[GGA-PBEsol] AuAg8In3 [P3m1], neutral Au-on-Ag antisite (Au(Ag)) (site 7 of 8), supercell size: 48 atoms (remark: doubtful): average DOS within approximately ±0.4 eV of the Fermi level = 0.244 states/eV per atom
[GGA-PBEsol] MnFe4PtNi2(010) [Cm], t_film = 5.4 Å: electron work function = 4.3 eV
[rMS-RPBEl] Cd3ZnSe4 [P-43m], substitutional Li impurity at the Zn site (Li(Zn)), on 1 of 4 sublattice sites (remark: doubtful: it includes the strain energy of another functional's geometry): substitutional energy = 0.0 eV
[r²SCAN] In2Ga4P3As3 [P-4m2], neutral H interstitial, 24-atom cell: maximum displacement of a host atom from its unrelaxed position = 0.477 Å
[HSE06+D3(BJ)] LaAuSTe [R-3m] (remark: doubtful: it includes the strain energy of another functional's geometry): E_f = -1.4 eV per atom
[HSE06] cubic SrTiO3: isotropic aggregate V_P = 8.352 km/s, aggregate shear-wave velocity V_S = 4.921 km/s, Debye temperature Θ_D from the average sound velocity = 712.3 K; vs experiment: longitudinal speed of sound 8.03 km/s (perovskite structure, polycrystal), transverse speed of sound 4.77 km/s (perovskite, isotropic aggregate value), Debye temperature 433 K (oxygen-deficient, n-type)
[r²SCAN] RbHgBr3(110) [C2/m], t_film = 8.3 Å: electron affinity χ = 3.9 eV
[SCAN+rVV10] Mo2CoAl9 [P1], neutral missing Al atom (v(Al)) (site 2 of 5), supercell size: 36 atoms: average DOS within approximately ±0.4 eV of the Fermi level = 0.485 states/eV per atom